Task: estimate the DFT-r2SCAN result for ScPdAgZn (F-43m) (remark: metallic, and in good metals electrons carry most of the heat).
Answer: bulk over shear modulus 3.94, longitudinal sound speed 4.36 km/s, transverse sound speed 1.90 km/s, mean sound speed 2.15 km/s, Debye temperature 251 K and minimum lattice thermal conductivity 0.70 W/(m K)

Task: estimate the DFT-r2SCAN result for monoclinic PdAgZn2 (P2/m, #10).
Answer: electrons per atom (filled shells, Pd 4d) 9.6, band centre from the Fermi level (filled shells, Pd 4d) -3.25 eV, electrons per atom (filled shells, Ag 4d) 9.9, band centre from the Fermi level (filled shells, Ag 4d) -5.46 eV, electrons per atom (filled shells, Zn 3d) 10 and band centre from the Fermi level (filled shells, Zn 3d) -7.65 eV

Q: What does DFT-r2SCAN give for tetragonal BaLa2MgRu (P4/mmm, #123)?
A: The unscreened plasma energy of free electrons is 3.15 eV, the least unscreened plasma energy over polarisations is 2.80 eV, the lowest plasmon is 8.64 eV, the plasmonic quality −ε1/ε2 at 633 nm is 0.28, the sunlight absorbed by an opaque piece is 42 % and the daylight through a 10 nm film is 31 %.

Q: What does DFT-r2SCAN give for La3Rh2Al9 (Immm)?
A: The formation energy is -0.66 eV/atom.

Q: What does r²SCAN+U give for monoclinic Ca2HfVO6 (P21/c, #14)?
A: The mean electron effective mass is 1.40 m_e.

Q: What does r²SCAN+rVV10 give for monoclinic Ga2TeSeS (Cc, #9)?
A: The elastic constant (C46) is -1.0 GPa.

Q: What does DFT-r2SCAN give for monoclinic Sr3Ga4Si2 (C2/m, #12)?
A: The field gradient Vzz (Si) is -1.23 ×10²¹ V/m² and the field gradient's asymmetry (Si) is 0.66.

Q: What does DFT-r2SCAN give for monoclinic GaAlBi (P21/m, #11)?
A: The unscreened plasma energy of free electrons is 6.94 eV, the least unscreened plasma energy over polarisations is 5.52 eV, the lowest plasmon is 14.25 eV, the plasmonic quality −ε1/ε2 at 633 nm is 0.87, the sunlight absorbed by an opaque piece is 23 % and the daylight through a 10 nm film is 16 %.